Calculated properties

Q: What does HSE06 give for a neutral Y-site vacancy in Al₄NiSi₂Y₂ in #139 (vs. pure elements, 36 atoms/cell) (remark: doubtful: it includes the strain energy of another functional's geometry)?
A: The E_f is 3.10 eV.

Q: What does r2SCAN+D3(BJ) give for neutral interstitial H in Mo₃S₆Se₂W in #44 (vs. pure elements, 24 atoms/cell)?
A: The E_f is 1.40 eV.

Q: What does PBEsol give for a neutral Sc-on-Ir antisite defect in BiIrSc in #216 (vs. pure elements, 24 atoms/cell)?
A: The E_f is 2.09 eV.

Task: estimate the PBEsol result for the neutral Mn self-interstitial in BaMnO₈S₂ in #148 (vs. pure elements, 36 atoms/cell) (remark: doubtful: two programs disagree under PBEsol).
Answer: E_f 3.73 eV

Q: What does PBEsol give for a neutral Ta-on-Mo antisite defect (site 1 of 3) in C₄Mo₃Ta₃ in #99 (vs. pure elements, 40 atoms/cell)?
A: The E_f is -0.54 eV.

Q: What does PET-OMat-S (machine-learned potential) give for a neutral Pd-on-Sb antisite (site 3 of 3) in Sr2PdPt3Sb4 in P-4m2 (30-atom cell, from the pure elements)?
A: The E_f is 1.57 eV.

Task: estimate the r2SCAN result for a neutral Al-on-Ge antisite defect in AlGe₂La₂ in #127 (vs. pure elements, 30 atoms/cell).
Answer: E_f 0.62 eV

Task: estimate the LDA result for a neutral Bi-on-In antisite defect in BiHInRb in #160 (vs. pure elements, 32 atoms/cell) (remark: doubtful: it includes the strain energy of another functional's geometry).
Answer: E_f 0.96 eV

Q: What does r2SCAN give for a neutral Pd-on-Ge antisite defect (next to 2 Ge, 1 Mo and 5 Pd) in Ge₃MoPd₂ in #26 (vs. pure elements, 24 atoms/cell)?
A: The E_f is 1.44 eV.

Q: What does r2SCAN give for a neutral C interstitial in Sc2Hf2N3 in P-1 (28-atom cell, from the pure elements)?
A: The E_f is -2.24 eV.

Q: What does MS-B86bl give for a neutral vanadium-on-Si antisite defect (next to 8 Mo and 2 Si) in Mo₈Si₆TaV in #5 (vs. pure elements, 32 atoms/cell) (remark: doubtful: it includes the strain energy of another functional's geometry)?
A: The E_f is 1.60 eV.

Task: estimate the r2SCAN result for a neutral Te-site vacancy in Rb₂Se₂Te in #9 (vs. pure elements, 30 atoms/cell).
Answer: E_f 1.94 eV